Simulation summary

Mg6ZnMnO8 (P4/mmm)
functional: r2SCAN+U
highest magnetic moment on any atom: 4.14 Bohr magnetons
magnetization: 0.00 T
FM stabilisation energy against the most favourable competing order: -55 meV per magnetic atom